DFT results

| Crystal | Case | Functional | Mean length of the stretching bonds [Å] | Cartesian force constant between the bond's two atoms (along the bond) [eV/Å²] | Share of the named motion in the band [%] |
|---|---|---|---|---|---|
| α-cristobalite SiO2(101) with 4.9 single silanols per nm² | band of the Si-O stretch of OH bonded to Si (mixed with the motion of the slab's own bonds; bend of OH bonded to Si; 2 modes per cell) at the reacting site before the step O-SiMe3* + MgCp2 → O-Mg(C5H5)* + Si(C5H5)Me3 (earlier: SiMe3(NMe2) binds at O-H and loses NMe2 as HNMe2), 1.6 nm² cell | r2SCAN+rVV10 | 1.624 | 27.3 | 58 |